Computed values

the study of a defect in HSE06 (on r2SCAN+rVV10's structures) run on Cs2AuF (Pnma), interstitial H finished: defect acceptor ionization energy E_A − E_V calculated with HSE06 = 2.86 eV, deepest defect level from the nearest band edge (HSE06) = 1.02 eV, H_i donor depth below the CBM, calculated with the HSE06 hybrid functional = 1.02 eV
DFT (PBEsol) run on IrPt3Si2 (P-4m2), (210) surface finished: workfunction = 5.2 eV
r2SCAN+rVV10 run on cubic TlInCl2 (No. 198) finished: calculated electronic band gap = 1.9 eV
r2SCAN+rVV10 run on trigonal Na2PdPtIn (No. 156) finished: calculated electronic band gap = 0.0 eV